Calculated properties

ZrAuF6 (Fm-3m) by SOGGA => volume 19 Å³/atom
Pt5Ir (C2/m, no. 12), at a pressure of 16 GPa by HSE06 => density of states within about 0.2 eV of the Fermi level 0.976 states/eV per atom
Hf2ZnAl (P4/mmm) by r²SCAN => density 10.30 g/cm³, mean distance to the nearest neighbour 2.908 Å, lattice constant a 3.008 Å, lattice constant c 8.006 Å, shortest distance from Zn to another atom 2.895 Å
GePtS2Te2 (P-3m1, no. 164) by LDA (remark: doubtful: it includes the strain energy of another functional's geometry) => formation energy -0.3 eV/atom
Sn6Au3Pd (P3m1, no. 156) by SevenNet-0 (machine-learned potential) => lowest optical phonon at the zone centre (negative if imaginary) 21.36 cm⁻¹
FeAu (R-3m), spins alternating (0001) planes by PBEsol => volume 15 Å³/atom
Pb3Mg2S4Se (Imm2, no. 44) by LDA => electron effective mass 0.98 m_e
Pd5MnCd4 (P4/mmm, no. 123), collinear AFM, moments changing sign from one (100) plane to the next by HSE06 (remark: doubtful) => energy relative to the ferromagnetic start -41.15 meV per Mn atom
Al2ZnGeO6 (P-3m1, no. 164), constrained to the ZnGa2GeO6 lattice by rev-vdW-DF2 => mean distance to the nearest neighbour 1.865 Å, mean distance from the Al site to its 4 nearest neighbours 1.815 Å
Fe4Mn (C2/m, no. 12), ε_biax = +3.6% in the (001) plane by r²SCAN => theoretical band gap 0.0 eV
CrLi3O3H3 (R3, no. 146), constrained to the Li3MoO3H3 lattice by TASK (remark: doubtful) => electron effective mass 4.88 m_e
AuCuCs2I6 (I4/mmm, no. 139) by PET-OMAD-S (machine-learned potential) => lowest optical phonon at the zone centre (negative if imaginary) 17.54 cm⁻¹